| compound | symmetry | system | functional | remark | result |
|---|---|---|---|---|---|
| Mg impurity replacing Zr at the 180° DW on (010) in the polar o-phase (Pca2_1) of ZrO2 | - | locally Pbca boundary, tetragonal motif reversed, polar layers not offset, defect with charge -2 at (0, 0, 0) in the paraelectric parent cell, 54 Å² of boundary per defect, boundary motion via O ions crossing the metal-atom plane | PBEsol on r2SCAN+rVV10 geometries | not checked against measurements; uncorrected for its images' field, which can attract the wall | activation energy of the single wall step that crosses the defect, taken in the easier direction 0.728 eV; harder-direction activation barrier for a domain-wall step across the defect 0.772 eV; overall energy barrier for the domain wall to pass the defect, easier direction 0.740 eV; overall DW propagation barrier across the defect site (harder direction) 0.772 eV |
| Al substituting for Cu at the asymmetric 37° grain boundary (-4 -3 5)/(-1 0 1) in θ-CuAl2 | - | lowest arrangement found, 3.47 antisite atoms per nm² | LAK + Landauer transport | the same calculation in r2SCAN missed its lab check on pure metals' clean boundaries; includes any change in the boundary's own structure | ΔRA relative to the clean boundary -0.069 fΩ m² |
| CaIrSn2 | No. 63 | r2SCAN-relaxed structure, a < c < b | HSE06 + Boltzmann transport with a constant mean free path | not checked against measurements | Δρ_⊥/ρ_0 (orbital, averaged over three axes, Bλ = 100 T·nm) 1.5 %; Δρ_⊥/ρ_0 (orbital, averaged over three axes, Bλ = 1000 T·nm) 37 %; longitudinal orbital MR (three-axis average, field × mean free path = 100 T nm) 0.47 %; longitudinal orbital MR (three-axis average, field × mean free path = 1000 T nm) 9.9 % |
| amorphous InGaZnO4 (cooled at 3 K/ps) | - | O atom (bonded to 2 Ga and 1 Zn; 3.80 Å from the defect) at interstitial H (charge +1; as a hydroxyl; nearest metals Zn at 2.4 Å, In at 2.6 Å, In at 2.7 Å, In at 2.8 Å and In at 2.8 Å) | r²SCAN | not checked against measurements; a learned potential made the glass; without the cell's charged background, about 0.2 eV higher per unit of positive charge; with the core hole its sign may differ | initial-state ΔBE(O 1s) vs. the O mean in the defect-free film 0.10 eV; initial-state chemical shift of the O 1s XPS binding energy from the same atom's defect-free value 0.08 eV |
| OH-covered bixbyite In2O3(111), bridging OH site density 3.4 per nm² | - | reaction O-H* + GaEt3 → O-GaEt2* + C2H6 (first ligand exchange), 1.78 nm² simulation cell | r2SCAN+rVV10 | this method missed its lab check on barriers | barrier height referenced to the adsorbed state 0.95 eV; energy of the transition state above the separated reactants -0.69 eV; energy barrier of the reverse surface reaction, from adsorbed products 1.80 eV; energetic span δE, max(E_j − E_i) with state j after state i, desorption included 0.95 eV |
| copper | No. 225 | pulled along [111] under a steady isostatic pressure of 8 GPa, otherwise free to deform, stress and strain zeroed after pressurization | r²SCAN | - | [1-10] lateral strain at a longitudinal tensile strain of 1% -0.3 %; [1-10] lateral strain at a longitudinal tensile strain of 2.5% -0.6 %; [1-10] lateral strain at a longitudinal tensile strain of 5% -1.1 %; [1-10] lateral strain at a longitudinal tensile strain of 7.5% -1.6 %; [1-10] lateral strain at a longitudinal tensile strain of 10% -1.9 % |
| second transition state in the aqueous cleavage of the Si-N bond of Si(NHSiH3)2(NH2)-NH2 (a cluster model of silicon nitride) by F⁻ | - | 3 further explicit waters, etchant at 1 mol/L, associative path; at this point: H transfer | B3LYP-D4/C-PCM | - | Si–N(leaving group) distance 1.884 Å; magnitude of the unstable-mode frequency 872 cm^-1 |
| titanium-doped ZrO2 in the polar Pca2_1 phase, Ti on 6.25% of cation sites | - | zero pressure, single Zr30Ti2O64 SQS realization, uniform (no nucleation or domain walls) switching through the tetragonal phase | GGA-PBEsol | not checked against measurements | transition-state energy for polarization switching, relative to the initial polar state 37.9 meV per formula unit; energy difference between the reversed and initial states at fixed dopant positions 2.4 meV per formula unit; half the switched polarization along c 53.9 μC/cm² |